Calculated properties

PBEsol run on B2 uranium arsenide, silicon substituting for arsenic (SiAs), 1 in 16 finished: lattice parameter a = 3.446 angstrom, average distance from the dopant site to its 8 nearest neighbors = 2.960 angstrom, relative variation of the volume per atom = -0.366 %
r2SCAN+D3(BJ) run on Al7GaSb8 (Cm) finished: computed max. energy gap near EF = 1.362 eV, computed energy separation between the highest filled and lowest empty states = 1.362 eV
PBEsol run on open-framework Si (Si24) (Cmcm), Co substituting for Si (site 1 of 3), 1 in 60 (remark: doubtful: the moment doesn't fit the electron count, so bands are partly filled on this k-mesh) finished: total spin moment ms of the cell = 0.761 Bohr magnetons, largest local magnetic moment (spin contribution) = 0.302 Bohr magnetons
r2SCAN+D3(BJ)-ATM+SOC run on CuIrCa4 (C2/c) finished: computed band gap = 0.0 eV
PBEsol run on Sn4SSe7 (Cm) (remark: doubtful) finished: hole conductivity effective mass (directional harmonic mean) = 0.934 mₑ
PET-OMat-S (machine-learned potential) run on Cu4Zr4SiGe3As4 (I-42m) finished: formation enthalpy = -0.6 eV atom⁻¹
PBEsol run on SrNiGe2 (Cmmm) finished: computed band gap = 0.0 eV
optB86b-vdW run on Al3ZnCa3Ge2 (P-62m), neutral calcium monovacancy (VCa), 27-atom cell finished: electronic density of states near the Fermi level (within about 0.4 eV) = 0.280 states/eV per atom
MACE-MPA-0 (machine-learned potential) run on AlB2-type Ga2Ba finished: V/N = 29 Å³ per atom
HSE06 run on Sn5AlZr10 (Amm2), far pair (remark: doubtful: it includes the strain energy of another functional's geometry) finished: pair binding energy (negative = bound) = 0.021 eV
HSE06 run on FeAl3 (iron trialuminide) (P42/mnm) finished: E_onset (α = 10 μm⁻¹) = 1.548 eV, power reflection coefficient at 589 nm = 44.32 %, optical constant n at 589 nm = 4.561, extinction coefficient k at 589 nm = 1.357, optical constant n at 193 nm = 1.437, extinction coefficient k at 193 nm = 2.808
evGW0@PBEsol run on Sn3HfO8 (Cm) finished: computed max. energy gap near EF = 4.326 eV, computed energy separation between the highest filled and lowest empty states = 4.326 eV
r2SCAN+SOC run on Pd2LaMgGe2(10-10) (P-3m1), 7.5 Å film finished: electronic density of states near the Fermi level (within about 0.2 eV) = 0.519 states/eV per atom
PBEsol run on InIr2Hf(100) (I4/mmm), 4.3 Å film finished: work function Φ = 4.5 eV
r²SCAN run on AlZr3C2 MAX phase, bismuth substituting for zirconium (BiZr) (6-fold site), 1 in 18 finished: electronic density of states near the Fermi level (within about 0.4 eV) = 0.295 states/eV per atom
SOGGA run on MnFe2CoNi2 (P4/mmm), (110) surface, 5.2 Å film finished: magnetic moment = 2.1 μB/atom
r²SCAN run on ScPtAl (Pnma), (001) surface, 3.8 Å film finished: electronic density of states near the Fermi level (within about 0.2 eV) = 0.678 states/eV per atom
SevenNet-l3i5 (machine-learned potential) run on Pd2CuSn (P4/mmm), Pb substituting for Sn, 1 in 8 finished: substitutional energy = 0.8 eV
PBEsol run on PtCo5Fe6 (P-3m1), ruthenium substituting for iron (RuFe) (next to 8 Co and 6 Fe), 1 in 18 finished: electronic density of states near the Fermi level (within about 0.4 eV) = 0.929 states/eV per atom, spin polarization near EF = -55.97 %, total spin moment ms of the cell = 75 Bohr magnetons, largest local magnetic moment (spin contribution) = 2.823 Bohr magnetons
PBEsol run on PdEuP(11-20) (P63/mmc), 4.1 Å film (remark: doubtful) finished: electronic density of states near the Fermi level (within about 0.2 eV) = 2.120 states/eV per atom
PBEsol run on SrLiBO3 (P21/c), potassium substituting for strontium (KSr), 1 in 4 finished: total spin moment ms of the cell = 0.995 Bohr magnetons, largest local magnetic moment (spin contribution) = 0.099 Bohr magnetons
PBEsol run on Ni2VPO7 (Cm), Pd substituting for Ni, 1 in 6 (remark: doubtful: a missing or small moment may come from starting with too little spin, or none) finished: total spin moment ms of the cell = 10 Bohr magnetons
r2SCAN+SOC run on RhV3Hf2 (R-3m) (remark: doubtful: the average over energy may be far from the value at the Fermi level itself, and can even change the other way) finished: electronic density of states near the Fermi level (within about 0.4 eV) = 0.798 states/eV per atom
LDA run on CaP4(010) (P21/c), 7.7 Å film finished: computed band gap = 0.8 eV
SevenNet-l3i5 (machine-learned potential) run on ScAsO4 (scandium arsenate) (Cmcm) finished: Voigt–Reuss–Hill shear modulus = 45.14 GPa, Young's modulus (Voigt–Reuss–Hill average) = 112.9 GPa, max. Γ phonon freq. (computed cell) = 874.5 cm⁻¹, Poisson's ratio (Hill) = 0.251, longitudinal wave velocity of the polycrystalline aggregate = 5.976 km/s, vt (polycrystal) = 3.448 km/s
r2SCAN+SOC run on Al2CuZr (P4/mmm), neutral copper monovacancy (VCu), 32-atom cell, from the pure elements (remark: doubtful: it includes the strain energy of another functional's geometry) finished: ΔEf = 1.7 eV
r²SCAN run on Pd3Pt2Ba8 (C2/m), neutral palladium monovacancy (VPd) (site 1 of 2), 26-atom cell, from the pure elements finished: ΔEf = 0.7 eV
r2SCAN+rVV10 run on Al3NiPtCoZr3 (P3), neutral oxygen at an interstitial site (O_i), 27-atom cell, from the pure elements finished: ΔEf = -2.3 eV
r²SCAN run on GeS2 (germanium disulfide) (I-42d), beryllium substituting for germanium (BeGe), 1 in 10 finished: total spin moment ms of the cell = 1.999 Bohr magnetons, largest local magnetic moment (spin contribution) = 0.290 Bohr magnetons
r2SCAN+rVV10 run on AcCsS2(11-20) (R-3m), 11.1 Å film finished: ionization potential (IP) = 4.1 eV
r2SCAN+SOC run on BeCdSe2 (Pmn21), (100) surface, 9.7 Å film finished: electron affinity = 3.6 eV
PBEsol run on Ta3Cr (P4/mmm), neutral B interstitial, 32-atom cell finished: electronic density of states near the Fermi level (within about 0.4 eV) = 1.028 states/eV per atom